Calculated properties

[r2SCAN] CeCuOTe (P4/nmm, tetragonal), (100)-oriented surface, film 4.0 angstroms in thickness: surface energy = 0.52 J/m2
[AM05] Na₂Li₂ZrSO₃ (Cm, monoclinic) (remark: doubtful: it includes the strain energy of another functional's geometry): energy of mixing from Na2Li2ZrO4 and Na2Li2ZrS4 in the C2/m structure = 27.28 meV/atom
[DD-RSH-CAM] TaTe2H (R3m): computed widest gap near the Fermi level = 1.866 eV, computed gap between filled and empty levels = 1.866 eV
[rMS-RPBEl] GeSiC2 (Ama2), (100) surface, 10.6 Å film (remark: doubtful: the cells may differ in a second way, such as a distortion that only some of them made, so their differences needn't come from the stated change): computed band gap = 0.00 eV